Simulation summary

PBEsol + defect scattering theory run on cubic scandium trialuminide [Pm-3m] (remark: not checked against measurements; this defect holds the excess only below a site fraction of about 3e-09 at 400 °C) finished: ρ0 per at.% excess Sc (dilute limit, Al vacancies) = 43.6 μΩ cm